Simulation summary

Formula	System	Functional	Remark	log10 of the rate in s⁻¹ at which a free site reacts over the barrier with the gas at 1 Torr, 25 °C	log10 of the rate in s⁻¹ at which a free site reacts over the barrier with the gas at 1 Torr, 250 °C	log10 of the rate in s⁻¹ at which a free site reacts over the barrier with the gas at 1 Torr, 600 °C
Si(100)-(2×1):H with one H on each dimer atom	etch step (*O)(*Si)(*SiH)SiF + HF(g) → (*O)(*Si)SiF2 + *SiH2 (HF breaking the Si-Si dimer bond; O inserted in one of its back bonds), surface unit cell of 1.18 nm²	transition-state theory on RPBE//r2SCAN+rVV10	r2SCAN+rVV10 missed its lab check on barriers	-19.7	-9.9	-4.5